Task: estimate the r2SCAN+rVV10 result for tetragonal Ba1 Na2 Sn1 Te4 [I-42m] (metal: Na).
Answer: reduction potential vs. Na 1.52 V, specific capacity for the first step of reduction by sodium 21 mAh/g, oxidative decomposition voltage relative to sodium metal 1.70 V and theoretical Na capacity of the first oxidation plateau 22 mAh/g